Sr$_2$Ca$_3$Mg (space group #65) | r2SCAN | states at the Fermi level: 1.08 per eV per atom
La4Mn3Sb8 (space group I-42m) | r²SCAN+rVV10 | states at the Fermi level: 0.29 per eV per atom
Fr$_5$Sb$_2$Br$_{12}$ (space group #12) | r²SCAN+rVV10 | states at the Fermi level: 0.34 per eV per atom
UIrB$_3$ (space group #194) | r2SCAN | states at the Fermi level: 0.54 per eV per atom
Sr$_2$Pd$_3$Zn$_5$ (space group #72) | r2SCAN | states at the Fermi level: 0.42 per eV per atom
Ti$_5$C$_4$N (space group #166) | r2SCAN | states at the Fermi level: 0.20 per eV per atom
Ag$_6$ZnAl$_2$ (space group #15) | r2SCAN | states at the Fermi level: 0.22 per eV per atom
TmAgPb (space group #189) | r2SCAN | states at the Fermi level: 0.12 per eV per atom
Cu$_6$Ga$_2$Al (space group #12) | r2SCAN | states at the Fermi level: 0.22 per eV per atom
Cs$_2$KThAt$_6$ (space group #123) | r²SCAN+rVV10 | states at the Fermi level: 0.55 per eV per atom
CaIrZn$_{11}$ (space group #12) | r2SCAN | states at the Fermi level: 0.36 per eV per atom
Cu$_4$PtO$_5$ (space group #10) | r²SCAN+U | states at the Fermi level: 0.30 per eV per atom